With r2SCAN+rVV10, we obtain for a freestanding Hf0.5Zr0.5O2 membrane with (111) faces and 5 cation layers, derived from the polar oIII polymorph (Pca2_1) (polar axis c, Hf and Zr in alternating planes, 1 O²⁻ added on the positive face and 1 O²⁻ removed from the negative face per 45 Å² cell) (remark: not checked against measurements; includes the effect of the field from its faces' net charge) a surface excess energy per unit area relative to the parent crystal, averaged over both sides of 1.656 J m⁻², an energy with respect to the bulk monoclinic (P21/c) phase of 507.8 meV per cation and an energy change ΔE on adding charges to the faces of the bare film, per pair (negative if exothermic) of -0.036 eV.
Calculations on a free-standing (001) film of 2 cation layers cut from α-PbO2-type (Pbcn) TiO2 (indexed on a 4.5 × 5.5 × 4.9 Å cell, bare) with r2SCAN+rVV10 (remark: not checked against measurements; the film left that phase as it relaxed, and what it became depends on the search) yield a surface excess energy per unit area relative to the parent crystal, averaged over both sides of 1.168 J m⁻².
Calculations on a freestanding HfO2 membrane with (011) faces and 8 cation layers, derived from the polar oIII polymorph (Pca2_1) (polar c axis, bare surfaces) with one-shot HSE06 on r2SCAN+rVV10 orbitals and geometries (remark: not checked against measurements; includes the effect of the field from its faces' net charge; it may have no barrier to the lower form; only metastable) yield a surface excess energy per unit area relative to the parent crystal, averaged over both sides of 1.731 J m⁻² and an energy with respect to the bulk monoclinic (P21/c) phase of 573.3 meV per cation.
With r2SCAN+rVV10, we obtain for a free-standing (0001) film of 6 cation layers cut from wurtzite (P63mc) ZnO (bare) (remark: not checked against measurements; the relaxation didn't fully converge; unsure, as the film's gap is nearly or fully closed in r2SCAN+rVV10; includes the effect of the field from its faces' net charge; it may have no barrier to the lower form; only metastable) a surface excess energy per unit area relative to the parent crystal, averaged over both sides of 1.992 J m⁻², a relative energy (bulk P63mc wurtzite taken as zero) of 374.6 meV per cation and an E − E_min (E_min: lowest energy found for this film) of 27 meV per cation.
Calculations on a (0001) slab in vacuum with 6 cation layers cleaved from bulk wurtzite GaN (space group P6_3mc) (2×2 supercell, 4 OH⁻ adsorbed on the positive surface and as many H⁺ on the negative surface per 35 Å² cell) with LDA on r2SCAN+rVV10 geometries (remark: not checked against measurements; the relaxation didn't fully converge; unsure, as the film's gap is nearly or fully closed in r2SCAN+rVV10; includes the effect of the field from its faces' net charge) yield a surface excess energy per unit area relative to the parent crystal and gaseous H2O at 0 K, averaged over both sides of 0.032 J m⁻², an excess energy over bulk wurtzite (space group P63mc) and isolated H2O at 0 K of 5.8 meV per cation and an E_ads per charge pair put on the faces of the bare film by taking up H2O (negative if favourable) of -3.498 eV.